Calculated properties

| compound | system | theory | result |
|---|---|---|---|
| Pt(CH2CHCH2)2 + SiH2Cl2 → Pt(CH2CHCH2)Cl + SiH2ClCH2CHCH2 TS (ligand exchange, gas phase) | step 2 of 2 along the singlet reaction coordinate | ωB97X-D3(BJ) | Pt-C bond length (bond that breaks during the reaction) 2.21 angstrom; Mayer bond index of the Pt-C bond that the reaction cleaves 0.43; Si-Cl bond length (bond that breaks during the reaction) 3.51 angstrom; Mayer bond index of the Si-Cl bond that the reaction cleaves 0.02; d(Pt–Cl) for the bond formed by the reaction 2.32 angstrom; bond order (Mayer) of the Pt–Cl bond formed on going from reactants to products 0.81 |
| gas-phase Pt(CH2CHCH2)2 + Al(CH3)3 ligand-exchange product complex before dissociation into Pt(CH2CHCH2)(CH3) and Al(CH2CHCH2)(CH3)2 | multiplicity = 1 | ωB97X-D3(BJ) | Pt-C bond length (bond that breaks during the reaction) 2.21 angstrom; Mayer bond index of the Pt-C bond that the reaction cleaves 0.90; Al-C bond length (bond that breaks during the reaction) 2.84 angstrom; Mayer bond index of the Al-C bond that the reaction cleaves 0.13; d(Pt–C) for the bond formed by the reaction 2.08 angstrom; bond order (Mayer) of the Pt–C bond formed on going from reactants to products 0.90 |
| transition state of the gas-phase insertion Pt(MeCp)(CH3)3 + SiH2 → Pt(SiH2CH3)(MeCp)(CH3)2 | S = 0 pathway | ωB97X-D3(BJ) | Pt-C distance (breaking bond) 2.09 angstrom; MBO(Pt–C) for the breaking bond 0.86; d(Pt–Si) of the forming bond 2.58 angstrom; Mayer bond index for the forming Pt-Si bond 0.53; d(Si–C) of the forming bond 2.65 angstrom; Mayer bond index for the forming Si-C bond 0.20 |
| reactant complex of the gas-phase ligand exchange Pt(MeCp)(CH3)3 + BCl3 → Pt(MeCp)(CH3)2Cl + BCl2CH3 | multiplicity = 1 | ωB97X-D3(BJ) | Pt-C bond length (bond that breaks during the reaction) 2.03 angstrom; Mayer bond index of the Pt-C bond that the reaction cleaves 0.97; B-Cl bond length (bond that breaks during the reaction) 1.93 angstrom; Mayer bond index of the B-Cl bond that the reaction cleaves 0.92; d(Pt–Cl) for the bond formed by the reaction 2.51 angstrom; bond order (Mayer) of the Pt–Cl bond formed on going from reactants to products 0.33 |
| gaseous Pt(CO)2 | name: dicarbonylplatinum | ωB97X-D3(BJ) | distance between the central Pt atom and a coordinating C atom 1.916 angstrom; bond angle ∠(C–Pt–C) 174 ° |
| the gas-phase ligand exchange Pt(CH3)2(CO)2 + Si2H6 → PtH(CH3)(CO)2 + CH3SiH2SiH3 | - | ωB97X-D3(BJ) | length of the first reactant's platinum–carbon bond undergoing reaction 2.09 angstrom; Mayer bond order of the reacting Pt-C bond in the first reactant 0.88; Hirshfeld partial charge on the Pt atom of the first reactant 0.27 e; separation between the Si and H atoms of the second reactant's reacting bond 1.49 angstrom; MBO(Si–H) for the reacting bond in the second reactant 0.95; Hirshfeld stockholder charge on the Si atom where the second reactant reacts 0.2 e |
| reactant complex of the gas-phase protolysis Pt(CH3)2(cod) + HCOOH → Pt(HCOO)(CH3)(cod) + CH4 | singlet; cod: 1,5-cyclooctadiene | ωB97X-D3(BJ) | Pt-C bond length (bond that breaks during the reaction) 2.06 angstrom; Mayer bond index of the Pt-C bond that the reaction cleaves 0.96; H-O bond length (bond that breaks during the reaction) 0.99 angstrom; Mayer bond index of the H-O bond that the reaction cleaves 0.84; d(Pt–O) for the bond formed by the reaction 3.37 angstrom; bond order (Mayer) of the Pt–O bond formed on going from reactants to products 0.05 |
| transition state of the gas-phase protolysis Pt(CH3)3Cp + HCl → Pt(CH3)2CpCl + CH4 | step 1 of 2 along the singlet reaction coordinate | ωB97X-D3(BJ) | Pt-C bond length (bond that breaks during the reaction) 2.29 angstrom; Mayer bond index of the Pt-C bond that the reaction cleaves 0.52; H-Cl bond length (bond that breaks during the reaction) 1.93 angstrom; Mayer bond index of the H-Cl bond that the reaction cleaves 0.33; d(Pt–Cl) for the bond formed by the reaction 3.33 angstrom; bond order (Mayer) of the Pt–Cl bond formed on going from reactants to products 0.16 |
| transition state of the gas-phase ligand exchange Pt(CH3)3Cp + BH3 → PtH(CH3)2Cp + BH2CH3 | S = 0 pathway | ωB97X-D3(BJ) | Pt-C distance (breaking bond) 2.06 angstrom; MBO(Pt–C) for the breaking bond 0.80; B-H distance (breaking bond) 1.21 angstrom; MBO(B–H) for the breaking bond 0.84; d(Pt–H) of the forming bond 2.11 angstrom; Mayer bond index for the forming Pt-H bond 0.11 |
| gaseous Pt(dmp)2 | dmp: 3-dimethylaminopropyl | PBE0-D3(BJ) | Pt-C bond distance, center to ligand 2.019 angstrom; Pt-N bond distance, center to ligand 2.232 angstrom; intrinsic atomic orbital charge on the central Pt 0.37 e; net Bader charge on the Pt center 0.27 e |
| transition state of the gas-phase ligand exchange Pt(CH3)2(cod) + Si2H6 → PtH(CH3)(cod) + CH3SiH2SiH3 | singlet path, step 1 of 2; cod: 1,5-cyclooctadiene | ωB97X-D3(BJ) | Pt-C bond length (bond that breaks during the reaction) 2.15 angstrom; Mayer bond index of the Pt-C bond that the reaction cleaves 0.89; Si-H bond length (bond that breaks during the reaction) 1.58 angstrom; Mayer bond index of the Si-H bond that the reaction cleaves 0.72; d(Pt–H) for the bond formed by the reaction 1.81 angstrom; bond order (Mayer) of the Pt–H bond formed on going from reactants to products 0.22 |
| transition state of the gas-phase protolysis Pt(MeCp)(CH3)3 + HCl → Pt(MeCp)(CH3)2Cl + CH4 | step 2 of 2 along the singlet reaction coordinate | ωB97X-D3(BJ) | Pt-C bond length (bond that breaks during the reaction) 2.56 angstrom; Mayer bond index of the Pt-C bond that the reaction cleaves 0.33; H-Cl bond length (bond that breaks during the reaction) 2.30 angstrom; Mayer bond index of the H-Cl bond that the reaction cleaves 0.13; d(Pt–Cl) for the bond formed by the reaction 3.23 angstrom; bond order (Mayer) of the Pt–Cl bond formed on going from reactants to products 0.27 |
| gaseous Pt(CO)⁺ | doublet, cation of: carbonylplatinum | ωB97X-D3(BJ) | platinum–carbon distance 1.875 angstrom |
| transition state for the gas-phase protolysis reaction Pt(CH3)2(CO)2 + HCl → Pt(CH3)Cl(CO)2 + CH4 | S = 0 pathway | ωB97X-D3(BJ) | Pt-C distance (breaking bond) 2.26 angstrom; MBO(Pt–C) for the breaking bond 0.53; H-Cl distance (breaking bond) 1.69 angstrom; MBO(H–Cl) for the breaking bond 0.43; d(Pt–Cl) of the forming bond 2.91 angstrom; Mayer bond index for the forming Pt-Cl bond 0.22 |
| transition state of the gas-phase protolysis Pt(MeCp)(CH3)3 + H2O2 → Pt(MeCp)(CH3)2(OOH) + CH4 | S = 0 pathway | ωB97X-D3(BJ) | Pt-C distance (breaking bond) 2.30 angstrom; MBO(Pt–C) for the breaking bond 0.47; H-O distance (breaking bond) 1.32 angstrom; MBO(H–O) for the breaking bond 0.36; d(Pt–O) of the forming bond 2.18 angstrom; Mayer bond index for the forming Pt-O bond 0.44 |
| gas-phase ligand exchange Pt(MeCp)(CH3)3 + Zn(C2H5)2 → Pt(C2H5)(MeCp)(CH3)2 + Zn(C2H5)(CH3) | - | ωB97X-D3(BJ) | new Pt–C bond length in the first product 2.05 angstrom; Pt–C Mayer bond order in the first product (new bond) 0.92; Pt Hirshfeld charge (first product) 0.49 e; Zn–C internuclear separation for the new bond in the second-listed product 1.94 angstrom; BO_Mayer(Zn–C) of the new bond in product 2 1.01; charge on the zinc centre in the second product by Hirshfeld partitioning 0.48 e |
| gaseous Pt(CO)3⁻ | doublet, anion of: tricarbonylplatinum | ωB97X-D3(BJ) | distance between the central Pt atom and a coordinating C atom 1.907 angstrom; bond angle ∠(C–Pt–C) 120 ° |
| the gas-phase ligand exchange Pt(MeCp)(CH3)3 + AlCl3 → Pt(MeCp)(CH3)2Cl + Al(CH3)Cl2 | - | ωB97X-D3(BJ) | length of the first reactant's platinum–carbon bond undergoing reaction 2.05 angstrom; Mayer bond order of the reacting Pt-C bond in the first reactant 0.95; Hirshfeld partial charge on the Pt atom of the first reactant 0.49 e; separation between the Al and Cl atoms of the second reactant's reacting bond 2.07 angstrom; MBO(Al–Cl) for the reacting bond in the second reactant 1.27; charge on the aluminum centre in the second reactant by Hirshfeld partitioning 0.54 e |
| transition state of the gas-phase protolysis Pt(CH3)2(cod) + N2H4 → Pt(NH2NH)(CH3)(cod) + CH4 | singlet path; cod: 1,5-cyclooctadiene | ωB97X-D3(BJ) | Pt-C distance (breaking bond) 2.46 angstrom; MBO(Pt–C) for the breaking bond 0.45; H-N distance (breaking bond) 1.30 angstrom; MBO(H–N) for the breaking bond 0.39; d(Pt–N) of the forming bond 2.19 angstrom; Mayer bond index for the forming Pt-N bond 0.46 |
| ligand redistribution Pt(CH3)2(CO)2(g) + BH3(g) → PtH(CH3)(CO)2(g) + BH2CH3(g) | - | ωB97X-D3(BJ) | length of the first reactant's platinum–carbon bond undergoing reaction 2.09 angstrom; Mayer bond order of the reacting Pt-C bond in the first reactant 0.88; Hirshfeld partial charge on the Pt atom of the first reactant 0.27 e; separation between the B and H atoms of the second reactant's reacting bond 1.20 angstrom; MBO(B–H) for the reacting bond in the second reactant 0.98; charge on the boron centre in the second reactant by Hirshfeld partitioning 0.18 e |
| the gas-phase silylation Pt(CH3)2(cod) + Si2H6 → Pt(SiH3)(CH3)(cod) + SiH3CH3 | cod: 1,5-cyclooctadiene | ωB97X-D3(BJ) | length of the first reactant's platinum–carbon bond undergoing reaction 2.06 angstrom; Mayer bond order of the reacting Pt-C bond in the first reactant 0.93; Hirshfeld partial charge on the Pt atom of the first reactant 0.36 e; length of the reacting Si–Si bond in the second reactant 2.33 angstrom; Mayer bond index of the reacting Si–Si bond of the second reactant 0.95; Hirshfeld stockholder charge on the Si atom where the second reactant reacts 0.2 e |